{"compound": "surface reaction CHC_ads → CH_ads + C_ads at the Al-terminated (100) surface of NiAl", "method": "optB88-vdW//rev-vdW-DF2", "remark": "not checked against measurements", "reaction energy for separately adsorbed reactants and products [eV]": -0.81}